Calculated properties

Task: estimate the r2SCAN result for K3Hg2Sc3O8 in P-1, #2.
Answer: volume 15.1 Å³ per atom